LDA predicts that wurtzite H₄NF (under biaxial strain of -1% in the (0001) plane) has a strain along the (0001) plane normal of 1.341 %. PBE predicts that MnFePtCo9 (P3m1) (-1% biaxial strain in the (0001) plane) has a strain along the (0001) plane normal of 0.566 %. PBEsol gives Y₂ScAlO₆ (P6̄m2) (under biaxial strain of +1% in the (0001) plane) a strain along the (0001) plane normal of -1.008 %. PBEsol predicts that TaSiC₂ (P3m1) (under biaxial strain of -1.5% in the (0001) plane) has a strain along the (0001) plane normal of 0.969 %. PBE gives barium cadmium tantalate (P3̄m1) (under biaxial strain of +0.75% in the (0001) plane) a strain along the (0001) plane normal of -0.573 %. PBE predicts that Hf₂ZrNb₂N₅ (R3̄m) (under biaxial strain of -1% in the (0001) plane) has a strain along the (0001) plane normal of 0.906 %. PBE+D3(BJ) predicts that TaWS₃Se (P3m1) (under biaxial strain of +2% in the (0001) plane) has a strain along the (0001) plane normal of -0.530 %. PBE predicts that In₂B₅AlN₈ (P3m1) (under biaxial strain of +1% in the (0001) plane) has a strain along the (0001) plane normal of -0.348 %.